Calculated properties

- SrCaNI (R3m), neutral Sr-on-Ca antisite, 28-atom cell, from the pure elements: SOGGA (remark: doubtful: it includes the strain energy of another functional's geometry) energy of formation 0.09 eV
- Zn₃Al₂Sn₃N₈ (P4̄), point defect Alᵢ×, 32-atom cell, from the pure elements: hybrid DFT (HSE06) (remark: doubtful: it includes the strain energy of another functional's geometry) energy of formation 3.68 eV
- NbW5Mo2 (I4/mmm), neutral Nb-on-Mo antisite, 32-atom cell, from the pure elements: MACE-MPA-0 (machine-learned potential) energy of formation -0.16 eV
- Hf₄FePt (P4/mcc), point defect Va_Pt×, 24-atom cell, from the pure elements: DFT (PBEsol) energy of formation 3.50 eV